Simulation summary

Crystal  Space group  Case  Method  Remark  Result  experiment
Cd4S3Se  P-43m  -1% uniaxial strain along [110]  DFT-PBE  -  atomic volume 27 A^3/atom  -
HfWTi3C5  R3m  -  WC  -  near-Fermi-level density of states (DOS, window half-width ≈ 0.2 eV) 0.240 states/eV per atom  -
tetragonal InPbLi2  P4/mmm, tetragonal  -  PET-OMAD-S (machine-learned potential)  -  elastic stiffness coefficient c44 23.13 GPa; Voigt-Reuss-Hill Poisson ratio ν_VRH 0.289; polycrystalline longitudinal sound velocity 2.828 km s⁻¹; S-wave velocity of the polycrystalline material 1.539 km s⁻¹; Debye temperature (elastic) 187.7 K  -
2H-WSe2  -  under biaxial strain of -1.2% in the (0001) plane  PET-OMAD-S+D3(BJ) (machine-learned potential)  -  strain-induced change in total energy 4.496 meV/atom; mean biaxial stress (tension positive) -3.237 GPa  -
Sr2TiBiSe6  P4/mmm  -  SevenNet-l3i5 (machine-learned potential)  without LO-TO splitting  top zone-centre optical mode 233 cm^-1  -
monoclinic SnInAg7Au  Pm, monoclinic  -  PBEsol+D3(BJ)  -  near-Fermi-level density of states (DOS, window half-width ≈ 0.2 eV) 0.308 states/eV per atom  -
tetragonal ordered AlP0.5As0.5  P-4m2, tetragonal  using the Ga2PAs cell parameters  DFT-r2SCAN  -  min. optical phonon freq. at Γ (imag. as negative) 93.60 cm^-1  -
cassiterite (SnO2)  -  -  DFT-r2SCAN  -  unit-cell edge length a 4.766 Å; unit-cell edge length c 3.208 Å; calculated density 6.869 g/cm^3; mean distance to the closest neighbouring atom 2.062 Å; shortest bond length from Sn to its first coordination sphere 2.062 Å; maximum first-shell bond length around tin 2.070 Å  a = 4.735 Å (rutile), density 6950 kg/m³ (tetragonal, 293 K)
cubic LaB6  Pm-3m, cubic  under biaxial strain of +1.5% in the (001) plane  DFT-PBEsol  -  calculated band gap 0.0 eV  -
Pb4SSe3  Pmmm  -  DFT-r2SCAN  -  heat of formation -0.7 eV atom⁻¹  -
Rb3TiF6  I4/mmm  -  DFT-PBEsol  -  net magnetic moment μ 0.1 μB per atom  -
GaCrS2I2  -  two-dimensional structure  DFT-HSE06  -  ionisation energy 6.3 eV  -
cubic W2Mg  Fd-3m, cubic  -  PW91  -  near-Fermi-level density of states (DOS, window half-width ≈ 0.2 eV) 1.025 states/eV per atom; Hill-averaged shear modulus GH 66.92 GPa; polycrystalline Young's modulus (Hill) 177.7 GPa; elastic stiffness coefficient c11 236.3 GPa; elastic stiffness coefficient c12 139.1 GPa; elastic stiffness coefficient c44 82.91 GPa  -
orthorhombic FeSnGe  Ima2, orthorhombic  ↑↓↑↓ spin stacking of (110) planes  DFT-PBEsol  -  atomic volume 16 A^3/atom  -
Sr2ZrRuO6  P4/mmm  -0.5% uniaxial strain along [001]  DFT-PBEsol  doubtful  near-Fermi-level density of states (DOS, window half-width ≈ 0.2 eV) 0.425 states/eV per atom; highest spin magnetic moment among all atomic sites 0.326 μB; strain-induced change in total energy 0.347 meV/atom  -
tetragonal MnVC  I-4m2, tetragonal  -  DFT-PBEsol  -  calculated density 6.547 g/cm^3; mean distance to the closest neighbouring atom 1.913 Å; unit-cell edge length a 3.934 Å; unit-cell edge length c 7.727 Å; mean distance d_avg of the 3 nearest atoms from the V site 1.961 Å  -